According to r2SCAN, the (110) surface plane of tetragonal In2S3 (indium sulphide) [I4_1/amd, no. 141] (half a layer of In termination above In3S6, from the bulk band edges) has an electron affinity χ of 5.06 eV.
At the r2SCAN+rVV10 with HSE06 band edges level, the Bi_S defect in monoclinic actinium bismuth sulfide (AcBi3S6) [P2_1/m, no. 11] (reduced coordinates (0.1, 0.25, 0.93), position 2e) (remark: further charges may be stable) shows a free-to-bound emission linewidth at 300 K (electron capture in charge state 0) of 0.32 eV.